Computed values

crystal; symmetry; case; functional; remark; result
IGZO; P2/m, No. 10; In vacancy, ordered cation arrangement, most stable geometry at each charge q; DD-r2SCAN; not checked against measurements; "(2-/3-) defect level above the top of the valence band 2.15 eV; rate of change with pressure of ET − EV for the (-2/-3) level -2 meV/GPa; linear pressure coefficient of E_CBM − ε(-2/-3) 25 meV/GPa"
beta-Ga2O3; C2/m; vacancy of Ga, on the Ga site with 4 O neighbours at a mean 1.84 Å, net spin 2 μB at charge +1 and 1 μB at charge 0; r2SCAN meta-GGA; "the same atoms are lower as another defect; one charge is never the lowest (negative U); the spin is unsure; this method missed its lab check"; "(+/0) defect level above the top of the valence band 0.85 eV; (+/0) defect level below the bottom of the conduction band 2.18 eV"